Relaxed structures from a DFT study of these cases:
- an N dangling bond (backed by two Si and one Ga) with O in place of the N near the interface of Si3N4 on the polar faces of GaN
- an N dangling bond (backed by two Si and one Ga) near the interface of Si3N4 on the polar faces of GaN

They can include metastable forms and reference structures, such as a clean host or a free molecule. Learned potentials proposed many of the starting structures, and made any amorphous part.

A periodic cell (Ga75H20N145OSi50), relaxed in r2SCAN:
291
Lattice="11.4786 0 0 -0.4415 11.4701 0 -0.2932 -0.2245 23.9293" pbc="T T T"
H 7.247 10.297 0.022
N 10.161 1.231 0.443
N 0.033 6.628 0.543
N 9.184 4.404 0.685
N 1.686 0.43 0.842
N 6.994 1.964 0.798
N 3.839 2.712 0.838
N 0.763 3.565 0.835
N 6.132 4.979 0.764
N 2.167 8.855 0.831
N 10.539 9.633 0.784
N 4.303 11.089 0.78
N 3.058 5.774 0.865
N 8.305 7.353 0.927
N 5.265 8.077 0.894
N 7.418 10.402 1.011
Ga 8.739 2.497 1.249
Ga 10.136 7.837 1.347
Ga 9.233 10.971 1.315
Ga 6.529 0.271 1.446
Ga 0.403 1.678 1.357
Ga 5.692 3.17 1.408
Ga 10.951 4.873 1.418
Ga 4.753 6.259 1.414
Ga 1.784 7.027 1.365
Ga 0.842 10.181 1.386
Ga 3.373 0.9 1.454
Ga 2.583 4.084 1.465
Ga 7.846 5.558 1.46
Ga 3.917 9.337 1.491
Ga 7 8.612 1.559
N 0.356 1.739 3.337
N 8.797 2.502 3.27
N 10.968 4.829 3.34
N 10.107 7.843 3.311
N 9.221 10.935 3.297
N 6.533 0.193 3.4
N 3.474 0.945 3.405
N 5.654 3.257 3.369
N 2.57 3.999 3.408
N 7.876 5.546 3.381
N 4.815 6.313 3.385
N 1.693 7.086 3.352
N 3.909 9.361 3.411
N 0.815 10.12 3.362
N 7.003 8.609 3.463
Ga 1.681 0.447 3.987
Ga 10.092 1.234 3.992
Ga 7.013 1.993 3.959
Ga 3.901 2.731 4.028
Ga 0.803 3.506 3.998
Ga 9.212 4.264 3.983
Ga 6.103 5.026 4.02
Ga 3.024 5.803 3.984
Ga -0.052 6.598 4.017
Ga 8.353 7.331 4.018
Ga 2.122 8.858 4.022
Ga 10.531 9.643 3.976
Ga 7.457 10.425 4.006
Ga 5.229 8.08 4.057
Ga 4.344 11.154 4.055
N 7.009 1.983 5.931
N 9.216 4.27 5.936
N 10.528 9.641 5.938
N 1.687 0.452 5.961
N 10.094 1.219 5.958
N 3.902 2.738 5.979
N 0.809 3.506 5.956
N 6.116 5.028 5.963
N 3.021 5.8 5.95
N -0.066 6.577 5.965
N 8.345 7.339 5.96
N 5.227 8.091 5.991
N 2.13 8.869 5.971
N 7.455 10.41 5.958
N 4.343 11.155 5.999
Ga 6.56 0.204 6.599
Ga 3.446 0.96 6.622
Ga 0.38 1.727 6.625
Ga 8.764 2.488 6.588
Ga 5.674 3.239 6.592
Ga 2.577 4.018 6.602
Ga 10.981 4.783 6.595
Ga 7.885 5.548 6.566
Ga 4.784 6.295 6.599
Ga 1.711 7.08 6.598
Ga 10.105 7.872 6.606
Ga 7.004 8.62 6.577
Ga 3.894 9.366 6.612
Ga 0.809 10.146 6.621
Ga 9.216 10.906 6.61
N 8.761 2.493 8.543
N 5.667 3.231 8.544
N 7.883 5.559 8.505
N 4.789 6.283 8.546
N 1.714 7.08 8.542
N 6.998 8.622 8.521
N 6.548 0.19 8.561
N 3.446 0.96 8.577
N 0.391 1.722 8.6
N 2.577 4.012 8.562
N 10.994 4.782 8.55
N 10.113 7.895 8.559
N 3.891 9.351 8.552
N 0.816 10.142 8.593
N 9.216 10.903 8.571
Ga 9.207 4.296 9.135
Ga 8.335 7.349 9.123
Ga 5.234 8.077 9.141
Ga 10.088 1.221 9.198
Ga 6.993 1.974 9.19
Ga 3.899 2.743 9.219
Ga 0.835 3.506 9.247
Ga 6.128 5.011 9.157
Ga 3.015 5.794 9.2
Ga -0.054 6.589 9.152
Ga 2.133 8.852 9.224
Ga 7.444 10.393 9.188
Ga 4.318 11.135 9.178
Ga 1.708 0.435 9.286
Ga 10.546 9.673 9.287
N 8.345 7.372 11.037
N 10.066 1.236 11.136
N 9.206 4.338 11.067
N 6.143 4.978 11.107
N 3.008 5.794 11.143
N -0.062 6.609 11.084
N 5.245 8.041 11.076
N 4.277 11.086 11.113
N 6.996 1.957 11.158
N 3.897 2.749 11.172
N 2.142 8.82 11.181
N 7.43 10.39 11.156
N 1.717 0.417 11.266
N 0.831 3.516 11.258
N 10.553 9.731 11.32
Ga 6.476 0.15 11.716
Ga 8.776 2.556 11.698
Ga 10.97 4.84 11.658
Ga 7.867 5.621 11.718
Ga 4.799 6.246 11.706
Ga 10.089 7.889 11.741
Ga 6.997 8.584 11.702
Ga 5.668 3.212 11.776
Ga 1.68 7.037 11.819
Ga 3.929 9.274 11.752
Ga 3.489 0.956 11.868
Ga 0.352 1.694 11.866
Ga 2.611 4.047 11.933
Ga 9.127 10.994 11.872
Ga 0.927 10.092 12.013
H 3.747 1.11 13.443
H 0.211 1.508 13.4
N 6.109 -0.002 13.548
N 8.98 2.963 13.542
O 10.719 5.239 13.581
N 8.071 5.771 13.632
N 5.02 6.097 13.6
N 9.997 7.804 13.637
N 6.981 8.281 13.591
N 1.383 7.086 13.739
N 4.044 8.664 13.74
N 2.963 4.28 13.794
N 9.034 -0.004 13.926
N 5.586 3.131 13.864
N 1.551 9.785 13.957
H 6.557 3.384 14.085
Si 9.158 4.584 14.075
Si 8.394 7.415 14.149
H 4.235 9.601 14.131
Si 5.492 7.607 14.193
H 0.383 2.814 14.34
Si -0.233 6.797 14.266
Si 4.562 4.645 14.359
Si 2.364 8.307 14.482
H 9.335 10.972 14.48
Si 5.612 1.331 14.576
Si 6.97 11.177 14.616
Si 8.852 1.722 14.705
N 0.539 3.443 15.127
Si 2.155 3.921 15.247
Si 0.893 10.591 15.246
N 7.271 1.38 15.27
N 1.531 0.798 15.489
N 9.214 4.348 15.733
N 10.667 10.656 15.665
N 3.359 2.748 15.839
N 4.662 0.463 15.896
N 10.104 1.85 15.901
N 5.69 7.651 15.903
N 8.464 7.853 15.854
N 6.593 10.175 15.923
N -0.397 6.761 16.005
Si 10.631 3.48 16.143
N 4.722 4.83 16.089
N 2.798 8.033 16.168
Si -0.091 0.82 16.264
Si 3.022 1.183 16.265
H 9.029 5.121 16.356
N 1.962 5.259 16.398
Si 7.036 8.587 16.44
Si 9.803 7.576 16.892
Si 4.371 7.924 16.899
N 1.278 10.019 16.888
Si 5.27 10.863 16.913
Si 4.536 3.336 16.974
H 6.426 2.061 17.066
Si 0.506 5.74 17.149
Si 3.455 5.388 17.202
Si -0.376 10.203 17.285
N 4.241 9.577 17.519
N 11.076 4.204 17.604
Si 2.503 9.164 17.596
N 5.694 2.357 17.717
H 6.809 6.041 17.836
N 2.596 1.347 17.917
N 10.299 8.913 17.927
N -0.145 0.32 17.991
N 9.395 6.43 18.085
N 4.069 6.694 18.1
N 6.853 0.116 18.17
N 3.5 3.996 18.197
N 7.083 8.764 18.151
H 2.054 0.602 18.329
H 8.749 2.133 18.634
N 0.603 6.745 18.581
Si 7.925 5.985 18.793
Si 2.674 2.724 18.93
Si 7.372 10.357 18.878
Si 10.064 3.88 19.041
Si 5.912 1.27 19.149
N 9.641 2.201 19.118
N 8.355 4.42 19.332
N 2.108 8.845 19.332
Si 10.365 0.682 19.41
Si 10.567 6.505 19.367
N 8.982 10.668 19.496
Si 10.112 9.29 19.634
Si 6.503 8.121 19.718
Si 4.278 6.272 19.823
Si 1.605 7.263 19.936
N 4.978 -0.073 19.951
N 1.3 3.021 19.961
N 3.815 2.293 20.117
N 10.93 4.97 20.07
N 5.429 4.897 20.168
N 7.499 6.857 20.247
N 2.565 5.856 20.268
N 9.901 7.766 20.312
N 4.896 7.92 20.272
N 6.643 9.75 20.317
N 6.401 2.468 20.368
Si 7.118 4.03 20.435
N 2.143 0.314 20.506
Si 1.125 4.647 20.608
N -0.027 9.885 20.589
Si 1.718 10.059 20.58
Si 3.777 0.734 20.795
Si 4.896 3.363 20.753
Si 4.782 9.731 20.803
N 10.989 0.933 21.131
Si 1.131 1.593 21.051
H -0.389 10.698 21.104
Si 8.697 7.369 21.468
H 0.162 8.227 21.518
N 0.705 7.364 21.56
N 3.138 9.871 21.676
Si 7.262 10.09 21.917
N 8.365 0.281 22.146
N 7.365 4.297 22.174
N 0.775 4.825 22.319
N 8.208 8.743 22.321
N 4.517 3.632 22.413
N 9.549 6.023 22.361
N 5.531 10.142 22.405
H 7.564 0.821 22.497
N 4.078 0.934 22.473
Si 9.805 1.255 22.495
N 1.675 2.296 22.536
N 10.122 3.03 22.52
H 5.496 6.117 22.566
Si -0.161 6.234 22.647
Si 8.971 4.393 22.836
Si 5.788 4.718 22.942
Si 3.429 2.401 23.046
Si 0.382 3.348 23.042
Si 4.051 10.822 22.959
H 1.931 8.629 23.738
H 10.175 9.393 23.692
H 7.958 7.281 23.845
H 5.011 7.906 23.804

A periodic cell (Ga75H20N145OSi50, charge +2), relaxed in r2SCAN:
291
Lattice="11.4786 0 0 -0.4415 11.4701 0 -0.2932 -0.2245 23.9293" pbc="T T T"
H 7.245 10.296 0.022
N 10.16 1.233 0.441
N 0.031 6.633 0.541
N 9.182 4.406 0.685
N 6.99 1.967 0.795
N 3.838 2.717 0.838
N 0.759 3.57 0.836
N 6.129 4.983 0.763
N 2.168 8.861 0.826
N 10.537 9.638 0.779
N 4.299 11.095 0.78
N 1.683 0.444 0.89
N 3.051 5.778 0.908
N 8.301 7.356 0.926
N 5.263 8.082 0.89
N 7.416 10.404 1.01
Ga 8.735 2.501 1.257
Ga 9.229 10.973 1.321
Ga 0.379 1.696 1.373
Ga 5.694 3.175 1.416
Ga 10.944 4.878 1.425
Ga 4.77 6.27 1.419
Ga 1.765 7.045 1.378
Ga 10.127 7.844 1.352
Ga 0.834 10.17 1.389
Ga 6.532 0.273 1.452
Ga 3.393 0.909 1.468
Ga 2.573 4.066 1.476
Ga 7.847 5.562 1.465
Ga 3.918 9.341 1.495
Ga 6.999 8.616 1.564
N 0.354 1.742 3.34
N 8.795 2.504 3.269
N 10.966 4.832 3.341
N 10.106 7.847 3.31
N 9.22 10.938 3.297
N 6.532 0.197 3.401
N 3.472 0.949 3.409
N 5.654 3.259 3.37
N 2.569 4.005 3.41
N 7.873 5.549 3.382
N 4.81 6.315 3.381
N 1.692 7.089 3.351
N 3.908 9.364 3.411
N 0.815 10.126 3.356
N 7.001 8.611 3.464
Ga 1.68 0.451 3.998
Ga 10.086 1.235 3.998
Ga 7.013 1.995 3.967
Ga 3.903 2.736 4.036
Ga 0.798 3.511 4.007
Ga 9.208 4.267 3.988
Ga 6.103 5.029 4.025
Ga 3.022 5.808 3.996
Ga -0.057 6.601 4.022
Ga 8.351 7.334 4.022
Ga 2.124 8.864 4.026
Ga 10.527 9.646 3.979
Ga 7.455 10.426 4.01
Ga 5.229 8.085 4.061
Ga 4.346 11.156 4.061
N 7.008 1.986 5.935
N 9.216 4.272 5.937
N 10.53 9.643 5.937
N 1.687 0.454 5.964
N 10.094 1.222 5.958
N 3.9 2.741 5.982
N 0.81 3.507 5.959
N 6.114 5.031 5.964
N 3.02 5.803 5.954
N -0.066 6.579 5.966
N 8.345 7.341 5.961
N 5.225 8.092 5.992
N 2.128 8.872 5.971
N 7.454 10.412 5.959
N 4.342 11.158 6.001
Ga 6.561 0.206 6.601
Ga 3.446 0.961 6.626
Ga 0.379 1.728 6.629
Ga 8.764 2.491 6.591
Ga 5.674 3.241 6.595
Ga 2.576 4.021 6.607
Ga 10.979 4.786 6.597
Ga 7.886 5.55 6.567
Ga 4.784 6.298 6.604
Ga 1.709 7.082 6.602
Ga 10.104 7.874 6.606
Ga 7.005 8.622 6.577
Ga 3.894 9.368 6.613
Ga 0.808 10.148 6.625
Ga 9.216 10.908 6.61
N 8.762 2.494 8.546
N 5.667 3.232 8.548
N 7.883 5.56 8.507
N 1.715 7.08 8.547
N 6.998 8.622 8.521
N 6.548 0.19 8.563
N 3.446 0.962 8.582
N 0.392 1.723 8.604
N 2.578 4.013 8.568
N 10.995 4.783 8.553
N 4.788 6.284 8.552
N 10.114 7.896 8.559
N 3.891 9.351 8.553
N 0.818 10.144 8.597
N 9.218 10.905 8.57
Ga 9.207 4.296 9.133
Ga 8.335 7.351 9.121
Ga 5.236 8.079 9.138
Ga 10.089 1.222 9.197
Ga 6.996 1.973 9.186
Ga 3.899 2.744 9.216
Ga 0.834 3.506 9.245
Ga 6.13 5.013 9.154
Ga 3.015 5.794 9.2
Ga -0.055 6.591 9.151
Ga 2.134 8.854 9.221
Ga 7.447 10.392 9.182
Ga 4.32 11.136 9.174
Ga 1.708 0.437 9.288
Ga 10.546 9.674 9.282
N 8.345 7.373 11.038
N 10.07 1.238 11.138
N 9.207 4.338 11.069
N 6.146 4.979 11.11
N -0.062 6.609 11.087
N 5.246 8.041 11.079
N 4.279 11.085 11.114
N 6.998 1.955 11.16
N 3.9 2.748 11.181
N 3.011 5.791 11.156
N 2.142 8.818 11.183
N 7.435 10.388 11.152
N 1.722 0.42 11.278
N 0.835 3.517 11.264
N 10.554 9.731 11.319
Ga 6.482 0.145 11.704
Ga 8.779 2.556 11.696
Ga 10.97 4.84 11.653
Ga 7.872 5.622 11.709
Ga 4.806 6.247 11.697
Ga 10.089 7.89 11.734
Ga 6.999 8.586 11.696
Ga 3.929 9.274 11.742
Ga 5.677 3.213 11.762
Ga 1.678 7.038 11.812
Ga 3.496 0.951 11.864
Ga 0.352 1.695 11.871
Ga 2.614 4.04 11.913
Ga 9.131 10.994 11.861
Ga 0.923 10.092 12
H 3.802 1.125 13.449
H 0.209 1.529 13.409
N 6.118 -0.02 13.539
N 8.971 2.965 13.544
O 10.712 5.24 13.584
N 8.063 5.776 13.633
N 5.017 6.095 13.605
N 9.996 7.799 13.635
N 6.977 8.285 13.592
N 1.39 7.066 13.746
N 4.04 8.658 13.743
N 2.988 4.267 13.819
N 9.04 -0.005 13.925
N 5.594 3.13 13.876
N 1.541 9.77 13.958
H 6.572 3.37 14.085
Si 9.153 4.584 14.075
H 4.231 9.598 14.126
Si 8.39 7.42 14.15
Si 5.49 7.617 14.194
H 0.378 2.844 14.333
Si -0.239 6.79 14.266
Si 4.606 4.638 14.373
Si 5.62 1.318 14.546
Si 2.365 8.303 14.48
H 9.343 10.971 14.473
Si 6.979 11.167 14.608
Si 8.852 1.717 14.698
N 0.528 3.468 15.128
Si 0.887 10.585 15.242
N 7.269 1.371 15.262
Si 2.128 3.958 15.273
N 1.532 0.797 15.48
N 9.205 4.357 15.737
N 10.664 10.658 15.665
N 4.66 0.486 15.884
N 10.103 1.857 15.901
N 3.32 2.785 15.868
N 5.689 7.649 15.905
N 8.464 7.856 15.856
N 6.59 10.174 15.922
N -0.398 6.766 16.009
Si 10.617 3.488 16.148
N 4.739 4.831 16.1
Si 3.022 1.181 16.244
N 2.8 8.032 16.173
Si -0.097 0.823 16.258
H 9.017 5.135 16.354
N 1.966 5.281 16.417
Si 7.036 8.587 16.441
Si 9.802 7.581 16.894
Si 4.375 7.932 16.902
N 1.275 10.022 16.885
Si 5.275 10.876 16.904
Si 4.555 3.346 16.984
H 6.432 2.058 17.064
Si 3.465 5.403 17.21
Si 0.494 5.751 17.157
Si -0.377 10.207 17.285
N 4.233 9.591 17.505
N 11.076 4.21 17.609
Si 2.497 9.169 17.597
N 5.693 2.345 17.713
H 6.811 6.041 17.839
N 2.596 1.353 17.903
N 10.298 8.917 17.929
N -0.138 0.326 17.991
N 9.399 6.438 18.095
N 4.078 6.703 18.107
N 6.848 0.117 18.168
N 3.504 3.996 18.193
N 7.08 8.767 18.152
H 1.98 0.636 18.264
H 8.755 2.136 18.627
N 0.602 6.751 18.589
Si 7.928 5.986 18.794
Si 2.674 2.718 18.933
Si 7.372 10.36 18.878
Si 10.066 3.881 19.045
N 9.643 2.204 19.119
Si 5.908 1.264 19.155
N 8.363 4.425 19.338
N 2.111 8.847 19.33
Si 10.366 0.687 19.41
Si 10.568 6.511 19.377
N 8.981 10.674 19.492
Si 10.109 9.301 19.631
Si 6.507 8.13 19.72
Si 4.285 6.283 19.831
Si 1.608 7.267 19.936
N 4.981 -0.077 19.953
N 1.312 3.023 19.969
N 3.832 2.287 20.099
N 10.943 4.973 20.073
N 5.431 4.9 20.156
N 7.507 6.864 20.249
N 2.57 5.859 20.267
N 9.894 7.775 20.32
N 4.9 7.925 20.277
N 6.647 9.757 20.319
N 6.403 2.471 20.36
Si 7.128 4.028 20.438
N 2.144 0.319 20.491
Si 1.139 4.651 20.615
N -0.027 9.884 20.591
Si 1.719 10.063 20.575
Si 3.777 0.731 20.792
Si 4.898 3.366 20.752
Si 4.784 9.733 20.809
N 10.988 0.932 21.131
Si 1.127 1.589 21.052
H -0.394 10.69 21.116
N 0.693 7.362 21.549
Si 8.694 7.372 21.484
H 0.167 8.236 21.521
N 3.134 9.877 21.674
Si 7.261 10.098 21.921
N 8.361 0.288 22.146
N 7.363 4.298 22.173
N 0.783 4.826 22.325
N 8.205 8.748 22.326
N 4.512 3.636 22.407
N 9.55 6.021 22.358
N 5.529 10.145 22.406
H 7.563 0.825 22.508
N 4.076 0.937 22.468
Si 9.802 1.257 22.5
N 1.67 2.285 22.543
N 10.123 3.034 22.516
H 5.49 6.115 22.557
Si -0.163 6.234 22.654
Si 8.968 4.392 22.841
Si 5.787 4.72 22.945
Si 3.43 2.401 23.048
Si 0.375 3.347 23.044
Si 4.052 10.826 22.962
H 1.933 8.632 23.733
H 10.168 9.395 23.687
H 7.949 7.284 23.845
H 5.013 7.913 23.8

A periodic cell (Ga75H20N145OSi50, charge +1, net moment 1 μB), relaxed in r2SCAN:
291
Lattice="11.4786 0 0 -0.4415 11.4701 0 -0.2932 -0.2245 23.9293" pbc="T T T"
H 7.249 10.29 0.026
N 10.161 1.232 0.443
N 0.034 6.63 0.545
N 9.183 4.406 0.688
N 1.686 0.432 0.841
N 6.992 1.965 0.798
N 3.839 2.714 0.842
N 0.764 3.567 0.837
N 6.131 4.98 0.769
N 2.168 8.856 0.835
N 10.54 9.634 0.788
N 4.301 11.093 0.782
N 3.057 5.775 0.869
N 8.305 7.354 0.932
N 5.265 8.078 0.899
N 7.418 10.402 1.014
Ga 8.737 2.498 1.254
Ga 9.233 10.971 1.319
Ga 6.53 0.272 1.449
Ga 0.403 1.678 1.36
Ga 5.692 3.169 1.414
Ga 10.951 4.873 1.423
Ga 4.751 6.261 1.421
Ga 1.785 7.029 1.37
Ga 10.135 7.839 1.352
Ga 0.842 10.182 1.39
Ga 3.371 0.901 1.46
Ga 2.583 4.085 1.471
Ga 7.846 5.559 1.466
Ga 3.917 9.338 1.494
Ga 6.999 8.612 1.565
N 0.356 1.738 3.34
N 8.796 2.501 3.273
N 10.967 4.828 3.344
N 10.107 7.842 3.315
N 9.221 10.934 3.3
N 6.533 0.193 3.403
N 3.473 0.944 3.41
N 5.654 3.256 3.374
N 2.57 3.998 3.413
N 7.875 5.545 3.386
N 4.814 6.312 3.391
N 1.692 7.085 3.357
N 3.909 9.36 3.415
N 0.815 10.119 3.365
N 7.003 8.608 3.469
Ga 1.681 0.446 3.99
Ga 10.092 1.233 3.992
Ga 7.013 1.991 3.961
Ga 3.901 2.73 4.032
Ga 0.802 3.504 4.001
Ga 9.211 4.262 3.985
Ga 6.102 5.025 4.024
Ga 3.023 5.802 3.988
Ga -0.052 6.597 4.02
Ga 8.352 7.33 4.021
Ga 2.122 8.857 4.024
Ga 10.531 9.642 3.977
Ga 7.456 10.423 4.007
Ga 5.228 8.079 4.06
Ga 4.344 11.153 4.057
N 7.008 1.98 5.936
N 9.216 4.267 5.94
N 10.528 9.638 5.941
N 1.687 0.449 5.966
N 10.093 1.216 5.96
N 3.901 2.735 5.986
N 0.809 3.502 5.961
N 6.115 5.025 5.97
N 3.02 5.796 5.957
N -0.066 6.573 5.97
N 8.344 7.336 5.965
N 5.226 8.087 5.997
N 2.129 8.865 5.976
N 7.454 10.407 5.962
N 4.342 11.151 6.003
Ga 6.559 0.2 6.598
Ga 3.445 0.956 6.621
Ga 0.379 1.723 6.624
Ga 8.764 2.485 6.587
Ga 5.674 3.235 6.593
Ga 2.576 4.014 6.602
Ga 10.98 4.78 6.594
Ga 7.885 5.545 6.566
Ga 4.783 6.291 6.601
Ga 1.71 7.076 6.599
Ga 10.104 7.868 6.605
Ga 7.004 8.617 6.575
Ga 3.893 9.362 6.612
Ga 0.808 10.142 6.62
Ga 9.216 10.903 6.608
N 8.761 2.488 8.546
N 7.881 5.554 8.509
N 6.996 8.616 8.523
N 6.547 0.184 8.564
N 3.445 0.954 8.583
N 0.39 1.717 8.604
N 5.667 3.226 8.551
N 2.576 4.005 8.571
N 10.993 4.777 8.555
N 4.786 6.277 8.555
N 1.714 7.072 8.55
N 10.112 7.889 8.561
N 3.89 9.345 8.556
N 0.817 10.137 8.596
N 9.216 10.898 8.572
Ga 9.206 4.291 9.132
Ga 8.334 7.345 9.12
Ga 5.234 8.073 9.137
Ga 10.088 1.215 9.195
Ga 6.996 1.967 9.184
Ga 3.899 2.734 9.211
Ga 0.831 3.499 9.241
Ga 6.129 5.007 9.154
Ga 3.013 5.786 9.2
Ga -0.056 6.585 9.151
Ga 2.132 8.847 9.22
Ga 7.445 10.387 9.182
Ga 4.319 11.129 9.173
Ga 1.706 0.429 9.284
Ga 10.545 9.667 9.28
N 8.343 7.367 11.038
N 10.067 1.231 11.138
N 9.205 4.333 11.068
N 6.143 4.974 11.114
N -0.064 6.604 11.088
N 5.242 8.033 11.079
N 4.278 11.077 11.115
N 6.997 1.95 11.16
N 3.901 2.736 11.181
N 3.007 5.779 11.165
N 2.14 8.81 11.184
N 7.432 10.383 11.154
N 1.715 0.41 11.273
N 0.831 3.51 11.266
N 10.552 9.724 11.318
Ga 6.48 0.14 11.706
Ga 8.778 2.551 11.695
Ga 10.966 4.836 11.655
Ga 7.871 5.618 11.714
Ga 4.803 6.242 11.7
Ga 10.085 7.885 11.736
Ga 6.996 8.579 11.696
Ga 3.926 9.267 11.745
Ga 5.675 3.206 11.759
Ga 1.673 7.034 11.816
Ga 3.489 0.937 11.866
Ga 0.349 1.685 11.869
Ga 2.614 4.021 11.896
Ga 9.13 10.986 11.861
Ga 0.92 10.084 12.004
H 3.754 1.106 13.442
H 0.209 1.529 13.408
N 6.125 -0.01 13.543
N 8.971 2.962 13.543
O 10.704 5.24 13.582
N 8.055 5.77 13.635
N 4.996 6.097 13.61
N 9.993 7.801 13.636
N 6.973 8.279 13.59
N 1.392 7.052 13.75
N 4.037 8.659 13.742
N 3.002 4.236 13.835
N 9.047 -0.01 13.925
N 5.6 3.127 13.888
N 1.536 9.763 13.958
H 6.581 3.369 14.08
Si 9.146 4.583 14.076
H 4.224 9.598 14.128
Si 8.389 7.415 14.151
Si 5.486 7.619 14.197
H 0.378 2.856 14.326
Si -0.243 6.792 14.268
Si 4.628 4.642 14.389
Si 2.362 8.297 14.489
H 9.35 10.968 14.475
Si 5.65 1.32 14.565
Si 6.986 11.162 14.611
Si 8.864 1.714 14.698
N 0.52 3.482 15.12
Si 0.889 10.586 15.242
N 7.287 1.369 15.271
Si 2.108 3.978 15.295
N 1.537 0.8 15.472
N 9.196 4.353 15.737
N 10.668 10.663 15.666
N 4.666 0.504 15.88
N 10.113 1.859 15.895
N 3.306 2.806 15.865
N 5.686 7.652 15.905
N 8.46 7.856 15.855
N 6.59 10.175 15.923
N -0.403 6.769 16.007
N 4.747 4.838 16.107
Si 3.027 1.184 16.234
Si 10.613 3.494 16.15
N 2.797 8.033 16.175
Si -0.091 0.824 16.262
H 9.011 5.131 16.355
N 1.963 5.297 16.417
Si 7.034 8.588 16.446
Si 9.797 7.584 16.897
Si 4.372 7.942 16.903
N 1.278 10.027 16.884
Si 5.277 10.879 16.913
Si 4.567 3.359 16.997
H 6.442 2.07 17.07
Si 3.462 5.413 17.216
Si 0.489 5.762 17.165
Si -0.374 10.21 17.289
N 4.234 9.599 17.504
N 11.078 4.215 17.604
Si 2.499 9.174 17.601
N 5.703 2.36 17.716
H 6.812 6.046 17.837
N 2.603 1.369 17.889
N 10.296 8.922 17.927
N -0.131 0.332 17.991
N 9.396 6.437 18.091
N 4.082 6.71 18.108
N 6.851 0.126 18.168
H 1.974 0.656 18.24
N 3.497 3.997 18.183
N 7.078 8.771 18.154
N 0.598 6.761 18.588
H 8.742 2.142 18.653
Si 7.925 5.991 18.798
Si 2.675 2.723 18.937
Si 7.372 10.365 18.88
Si 10.064 3.888 19.046
N 9.648 2.209 19.11
Si 5.91 1.272 19.163
N 8.357 4.426 19.334
N 2.111 8.853 19.33
Si 10.368 0.692 19.413
Si 10.563 6.515 19.38
N 8.983 10.679 19.487
Si 10.11 9.299 19.637
Si 6.506 8.13 19.727
Si 4.284 6.286 19.839
Si 1.604 7.272 19.942
N 4.981 -0.07 19.95
N 1.308 3.028 19.96
N 3.837 2.291 20.096
N 10.934 4.976 20.07
N 5.425 4.899 20.158
N 7.498 6.861 20.25
N 2.567 5.861 20.258
N 9.896 7.777 20.318
N 4.897 7.93 20.279
N 6.646 9.76 20.319
N 6.408 2.474 20.368
Si 7.125 4.035 20.442
N 2.145 0.328 20.485
Si 1.126 4.654 20.614
N -0.026 9.894 20.584
Si 1.719 10.07 20.574
Si 3.777 0.734 20.795
Si 4.902 3.366 20.759
Si 4.782 9.739 20.81
N 10.99 0.939 21.129
Si 1.13 1.597 21.053
H -0.388 10.703 21.105
Si 8.695 7.375 21.477
H 0.166 8.233 21.519
N 0.705 7.368 21.557
N 3.135 9.886 21.671
Si 7.261 10.1 21.923
N 8.364 0.289 22.145
N 7.364 4.303 22.177
N 0.777 4.83 22.321
N 8.203 8.749 22.323
N 4.515 3.636 22.412
N 9.55 6.027 22.361
N 5.528 10.15 22.405
H 7.565 0.828 22.503
N 4.076 0.942 22.469
Si 9.804 1.26 22.503
N 1.676 2.301 22.534
N 10.123 3.035 22.52
H 5.492 6.117 22.565
Si -0.16 6.238 22.654
Si 8.971 4.397 22.842
Si 0.382 3.352 23.045
Si 5.786 4.721 22.951
Si 4.049 10.83 22.964
Si 3.427 2.405 23.052
H 1.931 8.629 23.742
H 10.177 9.395 23.696
H 5.011 7.906 23.808
H 7.955 7.28 23.85
